Relaxed structures from a DFT study of these cases:
- N on O's site with added F near the interface of amorphous HfO2 on amorphous In2O3
- N on O's site near the interface of amorphous HfO2 on amorphous In2O3

They can include metastable forms and reference structures, such as a clean host or a free molecule. Learned potentials proposed many of the starting structures, and made any amorphous part.

A periodic cell (Hf40In52NO157, charge +5), relaxed in r2SCAN:
250
Lattice="11 0 0 0 11 0 0 0 26.2338" pbc="T T T"
O 10.937 9.506 0.019
Hf 5.718 5.266 0.235
Hf 7.793 8.188 0.23
O 9.591 7.151 0.253
O 5.884 9.436 0.332
O 0.043 4.561 0.496
In 1.897 5.636 0.483
O 4.043 6.282 0.507
In 9.86 0.22 0.642
O 1.169 0.868 0.586
O 7.773 0.911 0.772
O 2.81 3.653 1.046
In 4.223 8.228 1.135
O 2.762 9.674 1.135
In 5.805 0.308 1.455
In 0.849 2.901 1.472
O 3.881 1.255 1.669
O 8.787 9.412 1.698
In 10.81 8.299 1.845
O 10.017 1.935 1.937
O 6.918 7.336 1.889
In 8.042 2.773 2.045
O 1.557 7.152 2.028
O 5.732 4.55 2.074
In 2.201 0.166 2.455
O 6.222 1.979 2.724
In 4.315 3.058 2.75
O 1.16 4.689 3.023
O 8.478 4.565 3.124
O 0.323 10.177 3.109
O 4.304 7.481 3.16
In 6.78 5.826 3.327
In 7.521 8.995 3.309
O 1.492 1.931 3.383
O 5.747 10.167 3.388
In 10.327 5.324 3.679
In 2.516 6.348 3.684
O 10.125 7.452 3.728
In 10.443 1.337 3.948
O 8.418 1.837 4.155
O 3.625 4.484 4.301
In 6.544 0.886 4.613
In 4.288 8.966 4.605
O 2.804 10.523 4.606
O 4.508 2.014 4.686
O 7.223 7.407 4.656
In 1.696 3.554 4.793
O 10.564 3.349 4.906
In 0.908 9.477 4.988
O 8.026 10.167 5.042
O 6.56 4.845 5.228
O 2.36 7.934 5.193
In 8.458 3.545 5.461
In 9.138 7.592 5.611
O 1.385 5.522 5.694
O 9.326 5.54 5.731
O 10.856 0.423 5.782
In 4.972 3.682 5.911
In 3.443 0.893 6.064
O 6.853 2.401 6.233
O 4.825 7.961 6.382
O 5.388 10.892 6.389
In 6.358 6.475 6.508
O 10.561 8.851 6.511
O 1.938 2.358 6.585
In 9.126 10.482 6.726
In 2.769 6.677 6.949
In 10.823 5.044 7.122
O 7.734 8.018 7.234
O 4.549 5.359 7.314
In 0.166 1.738 7.516
O 4.341 2.284 7.543
O 9.643 3.235 7.542
In 5.954 9.252 7.648
In 6.219 1.368 7.886
O 2.847 10.468 7.864
O 1.696 4.889 8.232
O 7.529 10.745 8.313
O 10.361 0.013 8.403
O 7.373 5.397 8.407
O 10.315 6.716 8.356
In 2.889 3.279 8.624
O 1.909 7.649 8.566
In 0.279 8.912 8.663
N 3.363 10.683 8.978
In 8.379 7.186 9.093
O 5.724 7.731 9.121
O 4.571 10.404 9.149
In 5.506 5.468 9.336
O 1.32 2.075 9.416
O 6.625 2.655 9.384
In 8.474 3.698 9.411
In 0.911 6.024 9.792
O 9.476 8.929 9.772
In 8.903 10.979 10.024
O 4.137 4.093 10.111
O 10.255 4.59 10.067
O 9.348 1.934 10.601
O 1.099 9.816 10.553
In 2.047 0.578 10.766
In 0.206 3.032 11.074
O 7.737 7.371 11.095
In 5.292 8.024 11.115
In 5.465 2.668 11.181
O 3.262 7.325 11.189
O 7.461 4.127 11.376
O 5.548 5.965 11.427
O 0.252 7.11 11.42
O 3.688 1.539 11.462
O 1.613 4.741 11.514
In 9.48 8.256 11.881
O 6.723 1.214 12.007
In 3.589 5.377 11.993
In 1.756 8.47 12.02
O 8.708 10.275 12.071
O 1.039 1.548 12.478
In 8.3 2.581 12.464
In 7.449 5.86 12.565
O 10.188 3.646 12.904
In 0.034 5.537 12.916
O 5.648 8.876 12.926
O 4.593 3.678 12.993
In 6.845 10.514 13.173
In 2.946 2.382 13.286
O 0.036 8.943 13.315
O 9.293 6.709 13.362
O 3.038 9.124 13.493
In 10.059 10.717 13.706
O 9.215 1.551 14.037
O 3.838 6.101 14.042
O 7.148 3.297 14.216
O 1.585 3.835 14.174
O 6.572 5.916 14.439
O 3.661 0.99 14.625
Hf 0.045 2.61 14.619
O 0.708 6.342 14.725
Hf 4.403 8.092 14.678
O 8.791 9.28 14.704
In 2.201 10.453 14.828
Hf 5.434 4.227 14.85
O 6.864 0.337 15.099
O 0.467 0.555 15.052
Hf 10.402 7.928 15.233
Hf 2.403 5.469 15.496
O 6.166 8.381 15.512
Hf 7.923 2.155 15.719
O 9.648 3.568 15.697
O 1.161 8.829 15.706
O 3.579 3.809 15.822
O 3.822 9.719 16.072
O 9.131 6.448 16.207
Hf 4.899 0.613 16.256
O 5.888 2.554 16.329
O 3.334 7.163 16.26
Hf 7.089 6.81 16.355
Hf 8.056 9.976 16.515
O 9.166 0.724 16.581
O 0.902 2.424 16.571
O 5.711 5.302 16.668
O 9.93 9.081 16.961
Hf 9.342 4.725 17.336
O 1.787 5.029 17.355
Hf 2.301 8.537 17.369
Hf 0.086 0.815 17.476
O 6.28 10.746 17.469
O 3.604 1.139 17.636
O 8.031 3.182 17.55
O 7.495 8.337 17.637
Hf 2.556 3.101 17.672
O 1.415 10.365 17.923
Hf 6.244 3.978 18.055
O 0.745 7.429 18.083
O 7.623 5.613 18.239
O 4.381 3.449 18.531
O 10.621 4.466 18.774
O 8.533 10.242 18.836
O 10.042 1.579 19.047
O 1.472 1.673 18.956
Hf 10.126 8.603 18.963
Hf 6.574 9.657 19.135
O 3.171 9.025 19.192
Hf 2.913 0.133 19.42
Hf 1.242 5.811 19.359
O 5.818 7.856 19.462
O 2.119 3.875 19.635
O 3.184 6.222 19.592
O 9.028 7.252 19.871
O 4.963 10.734 19.885
O 6.117 4.474 20.089
Hf 0.215 2.943 20.165
Hf 7.14 6.41 20.233
O 10.568 9.983 20.331
Hf 8.934 0.572 20.452
Hf 4.083 3.683 20.517
Hf 4.037 7.641 20.537
O 7.212 1.802 20.599
O 0.469 7.487 20.566
O 3.673 1.704 20.776
O 7.19 10.247 21.067
O 0.294 4.932 21.176
O 1.974 10.744 21.241
O 8.437 5.139 21.284
O 9.58 2.484 21.362
Hf 5.62 0.786 21.51
O 5.492 6.62 21.553
Hf 0.891 9.104 21.776
Hf 7.469 3.485 21.853
Hf 9.897 6.541 21.853
O 1.09 2.471 22.007
O 3.188 4.713 21.984
O 7.819 7.582 22.012
O 5.372 2.873 22.139
O 2.792 8.055 22.057
O 9.319 0.136 22.402
O 10.041 8.528 22.644
O 4.296 10.916 22.738
Hf 2.495 1.073 22.843
Hf 8.068 9.556 22.91
Hf 1.319 4.446 23.024
O 0.672 6.48 23.183
Hf 10.245 1.789 23.313
O 6.501 4.764 23.265
Hf 6.519 6.786 23.413
O 8.223 2.76 23.529
O 6.811 0.317 23.564
Hf 4.452 4.374 23.585
O 6.213 8.816 23.696
O 3.001 2.815 23.836
O 1.218 9.043 23.84
O 0.841 0.596 23.85
O 9.23 6.284 23.912
O 10.765 3.671 24.032
O 4.59 6.405 23.98
Hf 2.669 7.304 24.013
O 2.51 5.218 24.516
Hf 5.084 10.318 24.538
Hf 10.52 7.872 24.681
O 8.668 9.056 24.817
O 3.195 0.41 24.857
O 3.587 8.864 25.02
O 9.386 1.157 25.065
Hf 7.445 1.771 25.111
O 5.026 3.747 25.45
In 9.463 4.775 25.39
O 6.896 6.605 25.51
O 5.526 1.071 25.649
O 1.325 7.348 25.602
Hf 1.807 10.118 25.559
In 3.561 2.186 25.914
O 7.811 3.682 26.229

A periodic cell (Hf40In52NO157, charge +6, net moment 1 μB), relaxed in r2SCAN:
250
Lattice="11 0 0 0 11 0 0 0 26.2338" pbc="T T T"
Hf 5.836 5.201 0.336
In 2.073 5.446 0.301
O 9.632 7.029 0.317
Hf 7.877 8.144 0.324
O 5.873 9.433 0.29
O 10.981 4.475 0.392
O 4.137 6.247 0.444
O 1.168 0.827 0.585
In 9.819 0.157 0.652
O 7.768 0.968 0.745
In 4.228 8.233 1.005
O 2.768 3.561 1.095
O 2.503 9.466 1.178
In 5.88 0.249 1.494
In 0.793 2.815 1.615
O 8.7 9.526 1.609
O 3.895 1.155 1.663
In 0.485 8.448 1.735
O 6.992 7.304 1.942
O 9.985 1.776 2.011
In 10.27 5.644 2.033
O 1.624 6.692 1.961
In 8.046 2.768 2.092
O 5.63 4.596 2.215
In 2.241 0.154 2.498
O 6.181 1.975 2.682
In 4.269 3 2.818
O 8.565 4.693 2.768
O 4.358 7.624 3.046
O 0.622 4.421 3.068
O 0.477 10.058 3.129
O 10.294 7.413 3.194
In 6.919 5.811 3.384
In 7.782 8.971 3.388
O 5.922 10.137 3.404
O 1.439 1.841 3.489
In 2.814 6.311 3.571
In 10.306 1.154 4.033
O 8.345 2.06 4.129
O 3.351 4.45 4.35
In 6.529 0.956 4.626
O 7.968 7.301 4.619
In 4.518 8.965 4.646
O 2.977 10.451 4.574
O 4.509 2.056 4.725
In 1.323 3.615 4.848
O 8.206 10.47 4.816
In 10.151 6.723 5.117
In 1.155 9.439 5.05
O 6.509 4.914 5.244
O 2.507 7.717 5.176
O 10.494 2.778 5.474
O 10.959 0.082 5.706
In 8.486 3.451 5.717
O 0.778 5.509 5.892
In 4.932 3.753 5.963
In 3.378 0.913 6.107
O 5.39 7.878 6.187
O 6.781 2.374 6.312
O 9.017 5.433 6.299
O 10.703 8.456 6.265
In 7.096 6.586 6.435
O 5.317 10.83 6.424
In 9.145 9.92 6.5
O 1.887 2.414 6.626
In 2.449 6.428 6.91
In 0.012 1.617 7.288
O 4.132 5.187 7.368
O 4.292 2.292 7.533
O 7.898 8.387 7.453
O 2.271 10.461 7.509
In 5.889 9.236 7.735
O 9.41 3.065 7.802
In 10.524 4.915 7.761
In 6.09 1.337 7.969
O 10.034 10.909 8.159
O 1.53 4.927 8.427
O 1.918 7.676 8.442
In 0.194 8.853 8.443
In 2.815 3.328 8.537
O 7.226 5.657 8.492
O 10.355 6.851 8.619
N 2.735 10.162 8.714
O 6.989 10.713 8.872
In 5.244 5.708 9.181
In 8.434 7.334 9.226
O 5.204 7.893 9.153
O 3.753 10.781 9.2
O 1.268 2.071 9.43
O 6.432 2.753 9.4
In 8.237 3.709 9.529
O 1.714 10.024 9.645
O 10.053 4.632 10.01
In 1.178 6.327 9.969
O 9.715 9.071 9.975
In 8.77 10.985 9.96
O 4.047 4.177 10.106
O 9.2 1.928 10.662
In 2.11 0.715 10.831
In 0.089 3.043 10.938
O 7.642 7.572 11.093
In 4.855 8.2 11.139
In 5.405 2.799 11.217
O 2.878 7.299 11.167
O 5.35 6.166 11.353
O 7.294 4.195 11.5
O 1.465 4.715 11.529
O 0.165 7.113 11.602
O 3.622 1.711 11.683
In 3.487 5.319 11.915
In 9.411 8.305 11.987
O 8.663 10.349 12.112
O 6.576 1.363 12.222
O 0.801 1.243 12.417
In 8.229 2.636 12.532
In 7.153 6.058 12.508
O 10.183 3.528 12.872
In 10.716 5.477 12.872
In 1.741 7.821 12.895
O 5.65 8.893 12.922
O 4.593 3.846 13.079
In 6.846 10.567 13.195
O 9.026 6.673 13.355
O 0.005 8.992 13.387
In 10.245 10.916 13.417
In 3.002 2.507 13.498
O 3.137 9.194 13.513
O 3.353 6.416 13.795
O 9.173 1.566 14.105
O 1.521 3.813 14.211
O 7.245 3.529 14.341
O 6.09 6.207 14.387
O 0.651 6.452 14.529
O 3.674 1.036 14.733
Hf 0.001 2.589 14.69
Hf 4.552 8.084 14.676
O 8.843 9.347 14.752
Hf 5.479 4.279 14.92
In 2.251 10.483 14.873
O 6.866 0.398 15.147
O 0.468 0.534 15.085
Hf 10.392 8.095 15.301
Hf 2.322 5.522 15.453
O 6.281 8.523 15.604
O 9.685 3.644 15.724
O 3.585 3.925 15.744
O 1.274 8.769 15.667
Hf 7.933 2.203 15.76
O 3.896 9.708 16.095
O 9.169 6.529 16.22
O 3.433 7.106 16.235
Hf 4.952 0.603 16.308
O 5.909 2.587 16.376
Hf 7.151 6.913 16.408
Hf 8.097 10.063 16.518
O 9.17 0.817 16.639
O 0.912 2.395 16.605
O 5.839 5.332 16.685
O 10.074 9.315 16.994
O 1.726 5.04 17.305
Hf 9.368 4.776 17.369
Hf 2.396 8.51 17.364
Hf 0.111 0.746 17.481
O 6.32 10.741 17.523
O 8.082 3.22 17.592
O 3.68 1.201 17.686
Hf 2.558 3.104 17.687
O 7.696 8.367 17.681
O 1.57 10.38 17.841
Hf 6.296 4.006 18.092
O 0.756 7.46 18.058
O 7.669 5.655 18.282
O 4.391 3.555 18.506
O 10.632 4.47 18.799
O 8.566 10.282 18.873
O 1.511 1.656 18.961
Hf 10.117 8.613 18.958
O 10.092 1.557 19.073
O 3.227 9.028 19.182
Hf 6.628 9.649 19.171
Hf 1.254 5.826 19.34
Hf 2.965 0.126 19.412
O 5.861 7.832 19.398
O 3.186 6.262 19.546
O 2.142 3.883 19.61
O 9.044 7.272 19.921
O 5.012 10.71 19.917
O 6.158 4.453 20.127
Hf 0.245 2.926 20.158
Hf 7.165 6.41 20.281
O 10.631 9.969 20.302
Hf 8.973 0.574 20.473
Hf 4.133 3.665 20.511
Hf 4.073 7.646 20.519
O 7.264 1.8 20.629
O 0.495 7.471 20.552
O 3.73 1.7 20.778
O 7.237 10.231 21.097
O 0.335 4.918 21.172
O 2.019 10.731 21.234
O 8.488 5.109 21.268
O 9.627 2.464 21.402
Hf 5.681 0.77 21.538
O 5.52 6.653 21.536
Hf 9.934 6.522 21.839
Hf 0.923 9.09 21.763
Hf 7.518 3.485 21.883
O 1.157 2.441 21.971
O 3.25 4.703 21.961
O 2.816 8.062 22.037
O 7.845 7.543 22.058
O 5.429 2.857 22.171
O 9.382 0.093 22.413
O 10.077 8.492 22.642
O 4.333 10.913 22.742
Hf 2.567 1.074 22.816
Hf 8.121 9.515 22.927
Hf 1.381 4.415 22.964
O 0.734 6.461 23.168
Hf 10.306 1.73 23.322
O 6.532 4.793 23.258
Hf 6.5 6.82 23.467
O 6.858 0.348 23.561
O 8.33 2.881 23.617
Hf 4.502 4.37 23.596
O 6.222 8.854 23.655
O 0.91 0.558 23.846
O 3.054 2.803 23.821
O 1.226 9.004 23.843
O 9.301 6.207 23.89
O 4.567 6.438 23.897
O 10.894 3.592 24.014
Hf 2.676 7.314 23.991
O 2.567 5.191 24.467
Hf 5.119 10.325 24.555
Hf 10.546 7.775 24.69
O 8.678 8.918 24.811
O 3.239 0.411 24.863
O 3.573 8.88 25.044
O 9.408 1.118 25.054
Hf 7.452 1.756 25.117
In 9.378 4.548 25.153
O 5.01 3.777 25.488
O 6.877 6.607 25.529
Hf 1.776 10.185 25.488
O 5.547 1.073 25.65
O 1.335 7.253 25.626
In 3.605 2.161 25.942
O 7.733 3.693 26.22
O 10.925 9.46 26.182

A periodic cell (Hf40In52NO157, charge +7), relaxed in r2SCAN:
250
Lattice="11 0 0 0 11 0 0 0 26.2338" pbc="T T T"
O 7.742 3.712 0.002
Hf 5.832 5.217 0.307
In 2.074 5.47 0.28
Hf 7.878 8.179 0.33
O 5.879 9.438 0.291
O 10.973 4.506 0.394
O 4.139 6.263 0.437
O 9.675 7.11 0.378
In 9.815 0.182 0.648
O 1.191 0.872 0.568
O 7.768 0.983 0.744
In 4.217 8.247 1.006
O 2.785 3.59 1.083
O 2.494 9.483 1.165
In 5.871 0.268 1.476
In 0.814 2.851 1.586
O 8.69 9.555 1.641
O 3.894 1.18 1.653
In 0.438 8.452 1.67
O 1.622 6.732 1.916
O 9.997 1.837 1.968
In 10.284 5.664 2.05
O 6.992 7.335 1.958
In 8.04 2.787 2.077
O 5.654 4.606 2.19
In 2.233 0.175 2.456
O 6.176 1.995 2.676
In 4.272 3.029 2.788
O 8.607 4.683 2.859
O 4.319 7.611 3.044
O 0.428 10.111 3.045
O 0.704 4.48 3.057
O 10.372 7.429 3.241
In 6.923 5.818 3.365
In 7.709 8.98 3.392
O 5.846 10.148 3.378
O 1.447 1.859 3.482
In 2.753 6.299 3.548
In 10.334 1.175 3.96
O 8.347 1.985 4.102
O 3.347 4.459 4.365
In 6.492 0.951 4.6
O 7.969 7.296 4.613
In 4.462 8.954 4.634
O 2.897 10.436 4.596
O 4.489 2.073 4.696
In 1.327 3.626 4.842
In 1.053 9.393 4.928
O 8.013 10.397 4.922
In 10.115 6.711 5.128
O 6.497 4.908 5.218
O 2.455 7.714 5.162
O 10.478 2.808 5.4
O 10.873 0.057 5.641
In 8.454 3.459 5.627
In 4.909 3.769 5.95
O 0.761 5.497 5.916
In 3.35 0.941 6.03
O 5.377 7.872 6.161
O 10.674 8.457 6.248
O 6.748 2.395 6.271
O 8.992 5.412 6.299
In 7.078 6.569 6.42
O 5.238 10.823 6.432
In 9.091 9.898 6.519
O 1.819 2.348 6.666
In 2.419 6.454 6.913
In 10.902 1.6 7.179
O 4.091 5.19 7.366
O 4.242 2.268 7.518
O 7.902 8.319 7.472
In 10.507 4.905 7.735
In 5.915 9.214 7.696
O 2.349 10.421 7.697
O 9.385 3.03 7.752
In 6.076 1.319 7.907
O 10.098 10.861 8.155
O 1.931 7.767 8.442
In 0.163 8.859 8.412
O 1.507 4.928 8.46
O 7.188 5.62 8.474
In 2.798 3.321 8.561
O 10.387 6.863 8.586
O 7.084 10.71 8.743
N 2.735 10.402 8.876
O 5.177 7.913 9.136
In 5.212 5.722 9.168
In 8.46 7.254 9.234
O 3.884 10.627 9.234
O 6.377 2.679 9.386
In 8.152 3.672 9.455
O 1.322 2.06 9.596
O 1.833 10.157 9.783
O 9.911 4.697 9.9
In 1.191 6.389 9.966
O 9.749 9.058 9.996
In 8.788 10.958 9.977
O 4.039 4.167 10.104
O 9.229 1.921 10.61
In 0.024 3.207 10.805
O 2.878 7.315 11.146
O 7.64 7.55 11.074
In 4.87 8.19 11.139
In 1.974 0.835 11.168
In 5.394 2.796 11.229
O 5.344 6.157 11.328
O 7.281 4.148 11.459
O 1.442 4.746 11.486
O 0.166 7.085 11.63
O 3.621 1.737 11.817
In 3.474 5.32 11.904
In 9.406 8.261 12.005
O 8.646 10.31 12.137
O 6.595 1.347 12.18
In 8.259 2.61 12.497
In 7.152 6.009 12.476
O 0.841 1.069 12.847
O 10.224 3.479 12.788
In 1.746 7.822 12.902
O 5.638 8.888 12.916
In 10.746 5.442 12.952
O 4.655 3.901 13.055
In 6.804 10.572 13.185
O 9.012 6.592 13.32
O 10.987 8.921 13.434
O 3.123 9.224 13.495
In 10.121 10.787 13.622
In 3.11 2.606 13.683
O 3.324 6.438 13.769
O 9.173 1.559 14.098
O 1.492 3.844 14.19
O 7.279 3.519 14.309
O 6.112 6.21 14.369
O 0.649 6.427 14.596
Hf 0.046 2.504 14.654
Hf 4.541 8.11 14.683
O 3.681 1.001 14.766
O 8.858 9.306 14.799
In 2.207 10.507 14.842
Hf 5.545 4.298 14.907
O 6.871 0.375 15.145
O 0.379 0.433 15.272
Hf 10.435 8.067 15.376
Hf 2.338 5.518 15.461
O 3.611 3.895 15.638
O 6.276 8.52 15.6
Hf 7.952 2.19 15.75
O 9.73 3.606 15.688
O 1.309 8.762 15.677
O 3.886 9.7 16.089
O 9.176 6.513 16.214
O 3.46 7.092 16.228
Hf 4.965 0.589 16.325
O 5.928 2.577 16.364
Hf 7.159 6.912 16.404
O 0.971 2.371 16.565
Hf 8.091 10.052 16.555
O 9.143 0.802 16.661
O 5.85 5.329 16.679
O 10.09 9.314 17.03
Hf 9.393 4.75 17.331
O 1.785 5.013 17.309
Hf 2.433 8.511 17.368
Hf 0.126 0.72 17.474
O 6.319 10.719 17.538
O 8.101 3.216 17.568
O 3.695 1.19 17.703
Hf 2.56 3.068 17.714
O 7.688 8.348 17.688
O 1.573 10.352 17.887
O 0.774 7.438 18.033
Hf 6.316 3.998 18.086
O 7.69 5.64 18.271
O 4.4 3.564 18.488
O 10.657 4.461 18.768
O 8.565 10.264 18.886
O 1.511 1.65 18.952
Hf 10.155 8.607 18.982
O 10.089 1.561 19.068
O 3.26 9.014 19.19
Hf 6.629 9.638 19.194
Hf 1.27 5.817 19.33
Hf 2.977 0.113 19.422
O 5.871 7.82 19.412
O 3.203 6.24 19.548
O 2.148 3.869 19.62
O 9.063 7.265 19.922
O 5.021 10.716 19.922
O 6.177 4.448 20.116
Hf 0.24 2.926 20.152
Hf 7.186 6.401 20.269
O 10.639 9.98 20.316
Hf 8.978 0.578 20.467
Hf 4.143 3.678 20.5
O 0.512 7.484 20.535
Hf 4.089 7.621 20.528
O 7.272 1.807 20.626
O 3.738 1.711 20.775
O 7.239 10.239 21.107
O 0.338 4.926 21.157
O 2.032 10.733 21.236
O 8.499 5.114 21.281
O 9.627 2.476 21.404
Hf 5.687 0.783 21.534
O 5.542 6.628 21.54
Hf 9.946 6.53 21.837
Hf 0.938 9.096 21.762
Hf 7.529 3.489 21.884
O 1.157 2.446 21.964
O 3.26 4.715 21.952
O 2.831 8.063 22.036
O 7.859 7.552 22.055
O 5.438 2.873 22.166
O 9.385 0.105 22.413
O 10.086 8.502 22.642
O 4.343 10.922 22.737
Hf 2.579 1.088 22.806
Hf 8.128 9.525 22.924
Hf 1.391 4.424 22.951
O 0.741 6.471 23.153
Hf 10.317 1.736 23.316
O 6.551 4.795 23.277
Hf 6.524 6.824 23.466
O 6.868 0.361 23.564
O 8.345 2.902 23.626
Hf 4.514 4.383 23.582
O 6.231 8.86 23.651
O 0.921 0.567 23.839
O 3.056 2.821 23.811
O 1.238 9.014 23.832
O 9.311 6.223 23.909
O 4.588 6.447 23.906
O 10.913 3.598 24.014
Hf 2.691 7.326 23.984
O 2.574 5.208 24.456
Hf 5.126 10.332 24.546
Hf 10.553 7.795 24.68
O 3.249 0.425 24.848
O 8.678 8.926 24.814
O 3.58 8.894 25.041
O 9.411 1.133 25.05
Hf 7.454 1.763 25.109
In 9.38 4.534 25.133
O 5.016 3.78 25.474
O 6.906 6.622 25.541
Hf 1.783 10.205 25.467
O 5.549 1.081 25.646
O 1.336 7.278 25.61
In 3.603 2.176 25.924
O 10.921 9.513 26.146

A periodic cell (Hf40In52NO157, charge +5), relaxed in r2SCAN:
250
Lattice="11 0 0 0 11 0 0 0 26.2338" pbc="T T T"
O 7.768 3.696 0.048
O 10.926 9.415 0.037
O 9.562 6.929 0.261
Hf 7.822 8.081 0.303
O 5.856 9.379 0.331
O 10.973 4.485 0.393
Hf 5.914 5.285 0.393
In 2.093 5.456 0.377
O 4.175 6.261 0.379
O 1.118 0.801 0.614
In 9.805 0.114 0.695
O 7.773 0.907 0.764
O 2.761 3.552 1.082
In 4.186 8.191 1.093
O 2.537 9.512 1.206
In 5.872 0.221 1.518
In 0.778 2.815 1.581
O 6.898 6.881 1.634
O 8.619 9.422 1.639
O 3.888 1.157 1.659
In 0.59 8.45 1.828
O 9.97 1.775 2.017
In 10.155 5.601 2.019
O 1.929 6.843 1.984
In 8.033 2.757 2.123
O 5.572 4.563 2.24
In 2.237 0.177 2.539
O 6.184 1.952 2.676
In 4.263 2.986 2.814
O 8.532 4.66 2.896
O 0.672 4.497 2.971
O 10.329 7.364 3.133
O 4.564 7.598 3.133
O 0.494 10.054 3.216
In 6.837 5.817 3.402
O 5.967 10.145 3.416
O 1.42 1.888 3.465
In 7.849 9.094 3.498
In 2.941 6.361 3.668
In 10.32 1.214 4.054
O 8.339 2.04 4.142
O 3.381 4.465 4.361
O 7.931 7.324 4.527
O 3.024 10.493 4.501
In 6.51 0.981 4.659
O 4.513 2.052 4.701
In 4.564 9.025 4.708
In 1.31 3.699 4.789
O 8.178 10.508 4.956
In 10.192 6.8 5.101
O 2.583 7.798 5.216
In 1.237 9.557 5.212
O 6.519 4.935 5.275
O 10.484 2.876 5.443
O 10.92 0.165 5.735
In 8.466 3.489 5.693
O 0.802 5.588 5.812
In 4.928 3.771 5.932
In 3.347 0.945 6.106
O 5.419 7.874 6.213
O 6.779 2.389 6.322
O 9.027 5.506 6.259
O 10.72 8.508 6.275
In 7.127 6.623 6.433
O 5.3 10.807 6.364
O 1.905 2.518 6.498
In 9.164 9.963 6.615
In 2.413 6.473 6.915
In 0.056 1.69 7.274
O 2.183 10.537 7.338
O 4.296 2.375 7.439
O 4.085 5.212 7.355
O 7.901 8.39 7.462
O 9.362 3.101 7.766
In 10.457 4.957 7.762
In 5.859 9.25 7.755
In 6.02 1.318 7.956
O 10.135 10.917 8.226
In 2.804 3.432 8.392
O 1.448 4.969 8.384
O 7.204 5.667 8.494
O 1.903 7.625 8.486
In 0.311 8.962 8.534
N 3.053 10.07 8.473
O 10.357 6.905 8.628
O 7.085 10.73 8.76
O 3.772 0.137 8.922
O 1.193 2.219 9.165
In 5.202 5.716 9.152
In 8.453 7.369 9.237
O 5.201 7.909 9.175
O 6.29 2.752 9.375
In 8.11 3.708 9.471
O 2.086 9.869 9.521
O 9.938 4.639 9.996
In 1.085 6.328 9.981
In 8.827 10.975 9.978
O 3.967 4.168 10.059
O 9.749 9.072 10.066
In 2.159 0.758 10.378
O 8.967 1.968 10.585
In 10.965 2.961 10.77
O 7.602 7.563 11.075
In 4.709 8.175 11.128
In 5.281 2.736 11.196
O 2.772 7.263 11.231
O 0.31 0.832 11.332
O 5.245 6.144 11.296
O 7.196 4.099 11.475
O 1.347 4.682 11.478
O 3.407 1.729 11.653
O 0.089 7.124 11.673
In 3.388 5.229 11.865
In 9.304 8.249 12.097
O 8.566 10.292 12.209
O 6.475 1.35 12.254
In 7.092 5.971 12.36
In 8.19 2.574 12.522
O 10.22 3.383 12.826
In 10.687 5.383 12.853
In 1.617 7.809 12.95
O 5.617 8.84 12.903
In 10.425 0.026 12.984
O 4.519 3.761 13.051
In 6.715 10.575 13.212
O 8.93 6.454 13.288
In 2.942 2.404 13.562
O 3.135 9.011 13.574
O 10.79 9.037 13.577
O 3.264 6.217 13.766
O 1.131 0.941 14.025
O 9.273 1.456 14.092
O 5.94 6.134 14.147
O 1.458 3.844 14.241
O 7.256 3.442 14.319
O 0.631 6.515 14.547
Hf 4.588 7.755 14.512
O 3.966 0.983 14.66
Hf 10.986 2.572 14.727
In 2.435 10.502 14.81
Hf 5.462 4.219 14.852
O 6.966 0.318 15.206
O 8.531 8.688 15.217
Hf 2.268 5.471 15.451
Hf 10.48 8.081 15.5
O 3.584 3.889 15.746
Hf 7.951 2.19 15.77
O 9.669 3.613 15.786
O 5.963 8.344 15.755
O 1.275 9.037 15.751
O 3.312 7.114 16.157
Hf 7.337 7.073 16.35
Hf 4.975 0.597 16.398
O 5.916 2.583 16.37
O 9.394 6.476 16.384
O 3.788 9.882 16.362
O 0.967 2.021 16.531
O 6.024 5.359 16.502
O 9.312 0.839 16.593
Hf 8.171 10.112 16.644
O 10.155 9.464 17.11
O 1.639 4.923 17.293
Hf 9.359 4.74 17.442
Hf 2.484 8.589 17.378
O 8.033 3.182 17.624
O 6.397 10.78 17.585
Hf 0.064 0.657 17.737
Hf 2.541 3.051 17.714
O 3.684 1.237 17.762
O 7.702 8.401 17.76
Hf 6.265 4.064 18.008
O 0.769 7.452 17.993
O 1.505 10.304 18.159
O 7.669 5.68 18.274
O 4.354 3.635 18.472
O 10.627 4.453 18.867
O 8.599 10.338 18.92
O 1.492 1.677 19.031
Hf 10.228 8.619 19.034
O 10.058 1.621 19.172
O 3.332 9.032 19.216
Hf 6.649 9.682 19.248
Hf 1.262 5.826 19.307
Hf 2.996 0.128 19.49
O 3.184 6.274 19.506
O 5.886 7.879 19.477
O 2.151 3.896 19.628
O 9.095 7.275 19.921
O 5.051 10.763 19.968
O 6.179 4.44 20.077
Hf 0.261 2.962 20.242
Hf 7.194 6.404 20.243
O 10.629 10.002 20.392
Hf 4.158 3.696 20.513
O 0.543 7.52 20.526
Hf 4.074 7.622 20.541
Hf 8.971 0.595 20.574
O 7.288 1.813 20.706
O 3.74 1.736 20.817
O 7.269 10.259 21.149
O 0.361 4.952 21.197
O 8.503 5.126 21.269
O 2.039 10.741 21.293
O 9.642 2.486 21.487
O 5.522 6.571 21.487
Hf 5.697 0.808 21.61
Hf 9.953 6.536 21.847
Hf 0.951 9.099 21.825
Hf 7.537 3.511 21.924
O 1.18 2.466 22.027
O 3.262 4.697 21.973
O 7.845 7.576 22.037
O 2.836 8.083 22.068
O 5.449 2.881 22.193
O 9.391 0.109 22.499
O 10.089 8.492 22.663
O 4.338 10.934 22.791
Hf 2.582 1.097 22.872
Hf 1.408 4.446 23.003
Hf 8.137 9.518 22.969
O 6.543 4.812 23.245
O 0.785 6.502 23.164
Hf 10.319 1.759 23.395
Hf 6.463 6.841 23.396
O 6.864 0.373 23.595
Hf 4.526 4.385 23.633
O 8.335 2.912 23.674
O 6.224 8.879 23.658
O 4.54 6.467 23.836
O 0.92 0.576 23.893
O 3.089 2.819 23.853
O 9.358 6.199 23.852
O 1.214 9.017 23.9
O 10.911 3.625 24.043
Hf 2.675 7.322 24.039
O 2.58 5.199 24.51
Hf 5.107 10.312 24.602
Hf 10.545 7.764 24.728
O 8.693 8.918 24.844
O 3.24 0.433 24.912
O 9.421 1.138 25.111
O 3.56 8.898 25.071
Hf 7.46 1.764 25.164
In 9.368 4.588 25.171
O 6.9 6.592 25.375
O 5.087 3.8 25.497
Hf 1.767 10.215 25.537
O 5.562 1.054 25.686
O 1.315 7.225 25.674
In 3.681 2.201 25.955
